First-principles data

Bi2AlTe2BrCl4 (C2/c)
functional: r2SCAN+rVV10
hole density of states mass: 1.9 m_e
effective density of valence states at 300 K: 6.4e+19 per cm³
distance to the next valence band: 0.26 eV

Sc6SiTe3Se2 (C2/m)
functional: r²SCAN
reflectance (450 nm): 30 %
reflectance (550 nm): 31 %
reflectance (633 nm): 31 %
reflectance (650 nm): 31 %